Calculated properties

PBEsol run on SrZn3Si (I4mm) finished: K_0 = 68 GPa
PET-OMAD-S (machine-learned potential) run on Cd2AgGaTe4 (I-42m) finished: K_0 = 44 GPa
rVV10 run on Lu2In2Se5S (Cm) finished: K_0 = 37 GPa
PBEsol run on BaAuIn2Ge (I4mm) finished: K_0 = 58 GPa
PBEsol run on HfSc5Ru4Ga2 (I4/mmm) finished: K_0 = 134 GPa
PBEsol run on TaIrSi (F-43m) finished: K_0 = 229 GPa
SevenNet-l3i5 (machine-learned potential) run on V6MoRh (Cmmm) finished: K_0 = 194 GPa
PBEsol run on SrCa5S2Se4 (C2/m) finished: K_0 = 54 GPa
LDA run on CsRbCdZrO4 (I-4) finished: K_0 = 44 GPa
PET-MAD-S 1.6 (machine-learned potential) run on MgZr2Si (P4/mmm) finished: K_0 = 91 GPa
SevenNet-0 (machine-learned potential) run on Mg4InGaSb2N8 (Pm) finished: K_0 = 123 GPa
PBEsol run on Li4CuNCl2 (Immm) finished: K_0 = 41 GPa
HSE12s run on LaAgMgAl4 (P4/mmm) finished: K_0 = 64 GPa
PBEsol run on SrRuRhP2 (I-4m2) finished: K_0 = 96 GPa
rVV10 run on As4Se7 (P-1) finished: K_0 = 23 GPa
PET-OMAD-S (machine-learned potential) run on Sc2InAlN4 (Pm) finished: K_0 = 144 GPa
SevenNet-0 (machine-learned potential) run on NiBiTe (Pmn2_1) finished: K_0 = 71 GPa
PET-OMAD-S (machine-learned potential) run on ScMo2B4 (Immm) finished: K_0 = 243 GPa
PBEsol run on PtPbSe (Pca2_1) finished: K_0 = 108 GPa
PBEsol run on ZnGa2Se2S2 (C2) finished: K_0 = 48 GPa
PBEsol run on Ti4Al3 (P6/mmm) finished: K_0 = 122 GPa
PBEsol run on Cd2Zn2S3Se (Amm2) finished: K_0 = 66 GPa
MACE-MPA-0 (machine-learned potential) run on Gd2MnFe2 (Immm) (remark: doubtful: it relaxed to a cell whose proportions differ from the given one's by over 8%) finished: K_0 = 66 GPa
PET-MAD-S 1.6+D3(BJ) (machine-learned potential) run on LaHAt2 (P6_3/mmc) finished: K_0 = 26 GPa
MACE-MPA-0 (machine-learned potential) run on Ti3Ru (Cmcm) finished: K_0 = 150 GPa
PBEsol run on Mg2LiNi (P4/mmm) finished: K_0 = 57 GPa
PBEsol run on AuCoSe2 (P6_3/mmc) finished: K_0 = 99 GPa
rVV10 run on HfSnSe2Te2 (P-3m1) finished: K_0 = 29 GPa
PBEsol run on Sr2PdO4 (Cmmm) finished: K_0 = 96 GPa
PET-MAD-S 1.6 (machine-learned potential) run on YGaH6 (R-3m) finished: K_0 = 52 GPa
PBEsol run on Sc4P3N (Pm-3m) finished: K_0 = 115 GPa
PET-MAD-S 1.6 (machine-learned potential) run on LaInAl3 (I4mm) finished: K_0 = 74 GPa